Computed values

Q: What does N12 give for the neutral point defect $\mathrm{Va_{In}}$ (site 1 of 2) in In$_2$Ga$_6$N$_7$As (space group P3m1) (48 atoms/cell) (remark: doubtful: the moment doesn't fit the electron count, so bands are partly filled on this k-mesh)?
A: The total spin magnetic moment of the cell is 1.957 Bohr magnetons and the largest local spin magnetic moment μ$_{spin}$ is 0.492 Bohr magnetons.

Task: estimate the r2SCAN+rVV10 result for the point defect $\mathrm{Ti_{Sc}}$ in CsScS$_2$ (space group R-3m) (1-in-7 replacement).
Answer: total spin magnetic moment of the cell 1 Bohr magnetons and largest local spin magnetic moment μ$_{spin}$ 0.823 Bohr magnetons